Calculated properties

Crystal  Symmetry  System  Functional  Strain along the (0001) plane normal [%]
ZrSnPtSe6  R3  -0.8% isotropic strain within the (0001) plane  rev-vdW-DF2  0.942
Cd2AlIn3O8  R-3m  +3.6% isotropic strain within the (0001) plane  GGA-PBE  -2.771
K4HgCS  R3m  +1% biaxial strain in the (0001) plane  GGA-PBEsol  -0.387
GeBiSb3Te7  P3m1  +0.5% isotropic strain within the (0001) plane  rev-vdW-DF2  -0.549